{"formula": "a-HfO₂ functionalized with OH at 6.7 groups/nm²", "case": "surface Hf atom (bonded to 6 O, and to F of the adsorbate; 3.3 Å below the adsorbate-free surface's top heavy atom) beside intact adsorbed SF4, at a coverage of 0.84/nm²", "xc": "HSE06 ΔSCF on r²SCAN+rVV10 geometries", "remark": "its lab check passed, but had no case like this; one small patch, and a learned potential made the glass; less sure for a transition metal in a compound", "binding energy offset of the hafnium 4f7/2 photoemission peak from the substrate's own peak [eV]": 0.37}